crystal, case, functional, remark, In 1s XPS binding energy shift (initial-state approximation) referenced to the mean of all In sites in the defect-free film [eV], "In 1s BE shift (initial state only, same atom, defective minus pristine) [eV]"
InGaZnO₄ (amorphous), "In atom (bonded to 6 O; 2.79 Å from the defect) at interstitial H (charge +1; as a hydroxyl; nearest metals Ga at 2.3 Å, Zn at 2.4 Å, Zn at 2.6 Å, In at 2.8 Å and In at 2.8 Å)", DFT (r2SCAN), "not checked against measurements; a learned potential made the glass; includes a lasting rearrangement of the glass; without the cell's charged background, about 0.2 eV higher per unit of positive charge; with the core hole its sign may differ", -0.38, -0.25